Q: What does r²SCAN give for intermetallic Mg2In8Al (#123)?
A: The states at the Fermi level is 0.40 per eV per atom.

Q: What does r²SCAN give for Y8GeSe3S3 (#166)?
A: The states at the Fermi level is 0.37 per eV per atom.

Q: What does r²SCAN give for ZrTi6Sn6 (P6/mmm)?
A: The states at the Fermi level is 0.47 per eV per atom.

Q: What does r²SCAN give for Mg3Ni2PtIn3 (P-62m)?
A: The states at the Fermi level is 0.36 per eV per atom.

Task: estimate the r²SCAN result for intermetallic Ta8Co (#139).
Answer: states at the Fermi level 0.87 per eV per atom

Q: What does r²SCAN give for intermetallic Zr2CoGa3 (#8)?
A: The states at the Fermi level is 0.48 per eV per atom.

Task: estimate the r²SCAN result for Sr2NiCu3Si2 (P3m1).
Answer: states at the Fermi level 0.39 per eV per atom

Task: estimate the r²SCAN result for CeV2Al20 (Fd-3m).
Answer: states at the Fermi level 0.38 per eV per atom

Task: estimate the r²SCAN result for intermetallic ZrZn22 (#227).
Answer: states at the Fermi level 0.15 per eV per atom

Q: What does r²SCAN give for the zirconium chromium arsenide ZrCrAs2 (#164)?
A: The states at the Fermi level is 0.38 per eV per atom.

Task: estimate the r²SCAN result for intermetallic Ba3MgIn3 (#12).
Answer: states at the Fermi level 0.94 per eV per atom

Task: estimate the r²SCAN result for intermetallic Ru2CrSn (#225).
Answer: states at the Fermi level 0.039 per eV per atom

Q: What does r²SCAN give for the niobium aluminum boride NbAlB4 (#71)?
A: The states at the Fermi level is 0.17 per eV per atom.

Task: estimate the r²SCAN result for intermetallic Mg3AgZn (#63).
Answer: states at the Fermi level 0.30 per eV per atom

Q: What does r²SCAN give for the strontium calcium lanthanum oxide Sr2CaLaO4 (#10)?
A: The states at the Fermi level is 0.21 per eV per atom.

Q: What does r²SCAN give for Li2AuTl (F-43m)?
A: The states at the Fermi level is 0.30 per eV per atom.